A sheet of BiTeCl (bismuth tellurium chloride) (uniaxial ε = -0.8% along the shortest lattice translation) was studied in PBE (remark: doubtful), where its ionization energy equals 5.76 eV.
A sheet of GeS4Sb2 was studied in PBE+D2 (remark: doubtful), where its ionization energy equals 6.01 eV.
A sheet of Re2SSe3 (biaxial strain ε∥ = +1.5%) was studied in HSE06 (remark: doubtful), where its ionization energy equals 5.94 eV.
A sheet of Bi2InS6Sb was studied in PBE+D4 (remark: doubtful), where its ionization energy equals 6.10 eV.
A sheet of InGaS2 (indium gallium sulfide) (constrained to the InGaSe2 lattice) was studied in PBE, where its ionization energy equals 6.15 eV.
A sheet of ZrSe2 (zirconium(IV) selenide) (constrained to the PtSe2 lattice) was studied in revPBE, where its ionization energy equals 5.47 eV.
A sheet of S3Sb2Sc2SeTe2 was studied in r2SCAN (remark: doubtful), where its ionization energy equals 6.30 eV.
Within PW91, a sheet of S3SeW2 (uniaxial ε = +1% along the shortest lattice translation) (remark: doubtful) is found to have an ionization energy of 5.46 eV.
A sheet of PbI2 was studied in PBE, where its ionization energy equals 6.45 eV.
Within PBEsol, a sheet of AlGaIn4Se3Te3 (biaxial strain ε∥ = -1.5%) (remark: doubtful) is found to have an ionization energy of 5.53 eV.
Within LDA, a sheet of PTe2VZr (remark: doubtful) is found to have an ionization energy of 5.02 eV.
A sheet of S2Sb2SnTe2 (biaxial strain ε∥ = +1%) was studied in rSCAN (remark: doubtful: the k-points may have missed a band edge, or a crossing of bands), where its ionization energy equals 5.42 eV.